Calculated properties

Al1 Bi1 S1 Si1 (space group #156); sX-LDA; computed band gap 0.24 eV
HgZn4S5 (space group I-4); HSE06 hybrid DFT; computed band gap 2.55 eV
molybdenum digermanide (space group #180); DFT (PBEsol); computed band gap 0.00 eV; vs experimental value: MoGe2 (phase not stated): band gap = 0 eV (metallic, no gap)
IGZO (space group #160), ε<sub>biax</sub> = +1.5% in the (10-10) plane, all other strains zero; HSE06 hybrid DFT; computed band gap 2.83 eV; vs experimental value: unstrained InGaZnO4 (R-3m): band gap = 3.5 eV (single crystal)
Co2 Fe9 Mn1 (space group #123); HSE06 hybrid DFT; computed band gap 0.00 eV
As4 Ca1 O8 Sr1 (space group #8); HSE06+D3(BJ); computed band gap 4.76 eV
Ba3Sr3Pb2SiGe3 (space group C2); DFT (PBEsol); computed band gap 0.00 eV
Br2 C18 F10 N2 S2 (space group #14); r2SCAN+D3(BJ); computed band gap 2.30 eV